Simulation summary

Within SevenNet-l3i5 (machine-learned potential), ZnHfO3 in R3c is found to have an isotropic shear modulus μ (Hill approximation) of 72.45 GPa, a Hill Young's modulus E_H of 186.5 GPa, an elastic stiffness constant C11 of 267.0 GPa, an elastic stiffness constant C12 of 111.1 GPa, an elastic stiffness constant C13 of 92.53 GPa and an elastic stiffness constant C33 of 205.0 GPa.
Within PET-OMAD-S (machine-learned potential), Zn2SSe in R3m, No. 160 is found to have an isotropic shear modulus μ (Hill approximation) of 30.59 GPa, a Hill Young's modulus E_H of 79.95 GPa, an elastic stiffness constant C11 of 118.1 GPa, an elastic stiffness constant C12 of 47.71 GPa, an elastic stiffness constant C13 of 40.71 GPa and an elastic stiffness constant C33 of 125.9 GPa.